Al(CH₂CHCH₂)I₂* → AlI₂* + CH₂CHCH₂* on Al/Rh-terminated RhAl(110) by optB88-vdW//rev-vdW-DF2 (remark: the same calculation in rev-vdW-DF2 missed its lab check) → activation energy from the adsorbed reactant 1.08 eV, TS energy vs. gas-phase reactant -2.34 eV
clean Si(100)-p(2×2) surface with asymmetric dimers, surface Si atom (bonded to 3 Si, and to In of the adsorbate; 0.1 Å below the adsorbate-free surface's top heavy atom) beside intact adsorbed InMe3, surface concentration Γ = 0.85 nm⁻² by r2SCAN on r2SCAN+rVV10 geometries (remark: at best metastable, as a reacted form is lower) → ground-state partial charge on Si from Bader analysis 0.11 e, Q_Bader of Si (final state, incl. core-hole charge) -1.16 e
gas-phase dissociation CF3COMe → CF3C(O)CH2 + H, parent molecule: 1,1,1-trifluoroacetone by PBE0-D3(BJ)//ωB97X-D3(BJ) (remark: not checked against measurements) → BDE(0 K) 3.91 eV
wurtzite gallium nitride, Li(Ga) center, minimum-energy configuration at every charge state by r²SCAN (remark: not checked against measurements) → trace of the relaxation volume tensor for q = -1, EF at the VBM 1.7 Å³, relaxation volume for q = -1, EF at the CBM -4.0 Å³, formation energy shift per percent of tensile biaxial (001) strain, q = -1, at EF = EV -50 meV/%, strain derivative of the defect formation energy under uniaxial tension along [100], charge state -1, Fermi level at the VBM -17 meV/%
gaseous AlMe2Ph⁺, doublet, cation of: dimethyl(phenyl)aluminium by ωB97X-D3(BJ) → shortest distance from the central aluminum atom to a ligand carbon atom 1.925 Å, maximum Al–C distance (central atom to ligand) 2.093 Å, smallest ∠(C–Al–C) 111 °, widest angle at aluminum between two Al–C bonds 138 °
K adatom on free-standing DV-graphene with 4 rim C atoms exchanged for N, adatom at its binding site by r2SCAN+rVV10 (remark: the spin state depends on the k-mesh) → local magnetic moment on the K atom from Hirshfeld partitioning 0.01 Bohr magnetons, total magnetic moment 0.99 Bohr magnetons
amorphous SiO₂ surface with an OH density of 4.1 nm⁻², reaction SiMe(NMe2)3 → SiC7H21N3(H)* (in which the surface's O-H bond parts, with what it took from the surface in brackets; SiMe(NMe2)3 = tris(dimethylamino)(methyl)silane), 1.45 nm² supercell by r2SCAN+rVV10 (remark: one patch of a glass that a learned potential made; the reference surface relaxed to a lower form; the slab has a lower form) → N–H separation at the saddle point for the bond that forms 1.38 Å, O–H separation at the saddle point for the bond that breaks 1.16 Å, TS imaginary frequency (lower bound) 374 cm⁻¹
W(110) (clean surface), surface W atom (bonded to 10 W, and to S of the adsorbate; level with the adsorbate-free surface's top heavy atom; one of 3 alike) beside reacted H2S (split into S (on W) and 2 × H (on W)), surface concentration Γ = 0.88 nm⁻² by PBEsol ΔSCF on r2SCAN+rVV10 geometries (remark: its lab check passed, but had no case like this; other products may be lower) → W 4f7/2 XPS peak position on a Fermi-referenced binding-energy scale calibrated with one measured line 31.27 eV, ΔBE(W 4f7/2) vs. the substrate peak -0.12 eV